Computed values

PET-OMat-S (machine-learned potential) predicts that Pd4Au3Al (#139) has an elastic modulus C44 of 67.77 GPa, a polycrystalline Poisson's ratio ν (Hill average) of 0.386, a longitudinal wave speed c_L in a polycrystal of 3.849 km s⁻¹, a transverse acoustic velocity v_T in polycrystalline form of 1.660 km s⁻¹ and an elastic-constant Debye temperature T_D of 221.3 K.
PET-OMat-S (machine-learned potential) predicts that Ga7P3As2Sb2 (#160) has an elastic modulus C44 of 32.06 GPa, a polycrystalline Poisson's ratio ν (Hill average) of 0.244, a calculated Vickers hardness (empirical relation) of 5.421 GPa, a longitudinal wave speed c_L in a polycrystal of 4.708 km s⁻¹, a transverse acoustic velocity v_T in polycrystalline form of 2.741 km s⁻¹ and an elastic-constant Debye temperature T_D of 313.1 K.